We ran DD-PBE0 on HSE06 geometries on interstitial N next to interstitial O in 4H-SiC (P63mc) (4H polytype, charge +2, spin 1/2, about Cs symmetry, nucleus: Si with 4 C at 1.85 to 1.90 Å, 2.77 Å from the atom with the most spin, mean of 2 alike) (remark: the isotropic part lacks core polarization) and found that its isotropic part of the ²⁹Si hyperfine tensor is -52.6 MHz and its anisotropic part b of the silicon-29 hyperfine interaction (where A∥ = a + 2b) is -7.92 MHz.

We ran r2SCAN on HSE06 geometries on an Al substitutional paired with a Pt substitutional in silicon-I (charge 0, spin 1/2, about C1 symmetry, nucleus: Si with 4 Si at 2.35 to 2.36 Å, 3.78 Å from the atom with the most spin) (remark: the isotropic part lacks core polarization) and found that its isotropic part of the ²⁹Si hyperfine tensor is -19.0 MHz and its anisotropic part b of the silicon-29 hyperfine interaction (where A∥ = a + 2b) is -3.57 MHz.

We ran r2SCAN on HSE06 geometries on a N interstitial defect in low quartz (silicon dioxide) (charge -2, spin 1/2, about C1 symmetry, nucleus: Si with 4 O at 1.68 to 1.76 Å and 1 N at 1.73 Å, 1.73 Å from the atom with the most spin) (remark: this charge is never the stable one; the isotropic part lacks core polarization) and found that its isotropic part of the ²⁹Si hyperfine tensor is 32.0 MHz and its anisotropic part b of the silicon-29 hyperfine interaction (where A∥ = a + 2b) is -3.48 MHz.

We ran DD-PBE0 on HSE06 geometries on C on the Si site in beta-silicon nitride (charge -1, spin 1/2, about C1 symmetry, nucleus: Si with 4 N at 1.72 to 1.77 Å, 3.0 Å from the atom with the most spin) (remark: this charge is never the stable one; the isotropic part lacks core polarization) and found that its isotropic part of the ²⁹Si hyperfine tensor is -75.4 MHz and its anisotropic part b of the silicon-29 hyperfine interaction (where A∥ = a + 2b) is -4.14 MHz.